monoclinic HfO2 (P21/c, no. 14), Ti_Hf–F_O pair, charge 0, spin 1/2, on the O site with 3 Hf at a mean 2.08 Å, about C1 symmetry, nucleus: F with 2 Hf at 2.12 to 2.24 Å and 1 Ti at 2.21 Å, part of the defect, 2.21 Å from the atom with the most spin / PBEsol on HSE06 geometries (remark: in a test radical the isotropic part was over 25% off the all-electron value) / a_iso(¹⁹F) -4.47 MHz / anisotropic hf coupling A_aniso of ¹⁹F (A∥ = A_iso + 2A_aniso) 14.1 MHz